isolated Sn adatom on a 1T-PtSe2 monolayer, not reacted with the substrate | r²SCAN+rVV10 (remark: this method missed its lab check) | energy gain on adsorption of an isolated atom, E(slab) + E(free atom) − E(adatom/slab): 1.63 eV
single Sn adatom on α-cristobalite SiO2(101) with 2.4 OSiMe3 and 2.4 OH per nm², not reacted with the substrate | rev-vdW-DF2 (remark: the same calculation in r2SCAN+rVV10 missed its lab check; an atom lies within the surface; the program warned about an electronic state) | energy gain on adsorption of an isolated atom, E(slab) + E(free atom) − E(adatom/slab): 0.61 eV